HSE06 run on monoclinic HfO₂, nitrogen-tin pair (Nᵢ–Sn(Hf)), charge 0, spin 1/2, about C1 symmetry, nucleus: Hf with 6 O at 2.03 to 2.23 Å and 1 N at 2.41 Å, 2.41 Å from the atom with the most spin (remark: the isotropic part lacks core polarization) finished: ¹⁷⁷Hf isotropic hyperfine parameter a_iso = 40.4 MHz, axial part (A∥ − A_iso)/2 of the ¹⁷⁷Hf hyperfine tensor = 5.47 MHz
HSE06 run on ordered Hf₀.₅Zr₀.₅O₂ (space group Pc), yttrium-yttrium pair (Y(Zr)–Y(Zr)), polar orthorhombic phase, Hf and Zr in alternate (001) planes, charge -1, spin 1/2, about C1 symmetry, nucleus: Hf with 7 O at 2.09 to 2.25 Å, 2.1 Å from the atom with the most spin (remark: this charge is never the stable one; the isotropic part lacks core polarization) finished: ¹⁷⁷Hf isotropic hyperfine parameter a_iso = -19.9 MHz, axial part (A∥ − A_iso)/2 of the ¹⁷⁷Hf hyperfine tensor = -0.68 MHz